Calculated properties

Compound & Symmetry & Functional & Remark & Energy of formation [eV/atom] \\
\hline
KRbCdFCl3 & Imm2 & r²SCAN+D3(BJ) & - & -2.16 \\
cubic CrFeCoSn & F-43m & DFT-r2SCAN & doubtful: the cells may be in different spin or electronic states, so their differences needn't come from the stated change & 0.22 \\
orthorhombic TaNb2CN2 & Amm2 & optB88-vdW & doubtful: it includes the strain energy of another functional's geometry & -1.03 \\
trigonal Ni2Ga2Al & P-3m1 & GAM & - & -0.44 \\
orthorhombic Nb3N5 & Cmcm & r²SCAN+SOC & - & -1.08 \\
monoclinic Pb2SiGe2 & Cm & DFT-PBEsol & - & 0.27 \\
Sc2ZrZnCu2Al3 & Amm2 & DFT-r2SCAN & - & -0.45 \\
tetragonal Ti5Rh4Al & P4/mmm & vdW-DF & doubtful: it includes the strain energy of another functional's geometry & -0.65 \\
rhombohedral K3AuSeS & R3c & DFT (LDA) & doubtful: it includes the strain energy of another functional's geometry & -0.98 \\
monoclinic ZrNbSe2Te2 & P2/m & DFT (LDA) & - & -0.89 \\
tetragonal ZnInAlS4 & I-4 & DFT-r2SCAN & - & -1.03 \\
HfWGeSi3 & P4mm & DFT-r2SCAN & - & -0.21 \\